Task: estimate the HSE result for the (1 1 0) surface plane of MgLaZnIn intermetallic in #216 (12.8 Å film).
Answer: calculated band gap 0.0 eV